{"formula": "γ-Ca2O4Si", "case": "Ge_{i} center", "xc": "r2SCAN meta-GGA", "binding energy of one added Ge atom [eV]": -5.03, "volume that one added Ge atom takes up [Å³]": 16.5, "change of the cell's net moment with one Ge atom added [μB]": 0.00}
{"formula": "S3Sc4Si", "sg": "I4/mmm, tetragonal", "case": "Ge_{i} center", "xc": "r2SCAN meta-GGA", "remark": "with one S atom pushed out of its site", "binding energy of one added Ge atom [eV]": -4.23, "volume that one added Ge atom takes up [Å³]": 32.9}